DFT results

According to HSE12, AlGa2Ni3 (110) in P4/mmm (6.1 Å film) has a near-Fermi-level density of states (DOS, window half-width ≈ 0.2 eV) of 0.377 states/eV per atom.
At the DFT-PBEsol level, the (010) surface of PtPdTe2Se2 in P21/c (9.8 Å film) shows a surface energy of 0.46 J/m².
At the optB88-vdW level, Al2C2Nb3Zr (11-20) in P3m1 (7.8 Å film) shows a near-Fermi-level density of states (DOS, window half-width ≈ 0.2 eV) of 0.608 states/eV per atom.
According to DFT-r2SCAN, zinc on the aluminum site (Zn_Al) in AlIrNiZr in F-43m (1 in 8) has a ΔE_sub of 0.84 eV.
At the r2SCAN+SOC level, a neutral gold self-interstitial (Au_i) in AuF4Sr in I4/mcm (24-atom cell, from the pure elements) (remark: doubtful: it includes the strain energy of another functional's geometry) shows a defect formation energy of 1.32 eV.
According to DFT-r2SCAN, the (110) surface of Sc4FeAl3 in P4/mmm (9.1 Å film) has a net magnetization of 0.09 Bohr magnetons per atom.
At the DFT-r2SCAN level, ordered Hf0.25Ti0.75Si in Pmc21 shows a near-Fermi-level density of states (DOS, window half-width ≈ 0.4 eV) of 0.353 states/eV per atom.
At the DFT-PBEsol level, Mg2HfGeO6 in R3 (remark: doubtful) shows a directional harmonic mean hole mass ⟨1/m_h*⟩⁻¹ of 1.676 m₀.
At the HISS level, NbRu2V (110) in P4/mmm (4.1 Å film) (remark: doubtful: it includes the strain energy of another functional's geometry) shows a surface energy of 3.10 J/m².
According to DFT-r2SCAN, HfK2O6Po in Fm-3m has a lattice parameter a of 8.208 Å.
According to DD-PBE0, a neutral Br-on-Nb antisite in Fr2NbSeBr5 in I4mm (36-atom cell) (remark: doubtful) has a calculated widest gap in the density of states around E_F of 2.100 eV.
At the DFT-r2SCAN level, silver on the titanium site (Ag_Ti) (site 1 of 2) in hexagonal BaO3Ti in P63/mmc (1 in 6) (remark: doubtful: the cell's symmetry or starting geometry may have kept it from a lower structure) shows a ΔE_sub of 11.55 eV.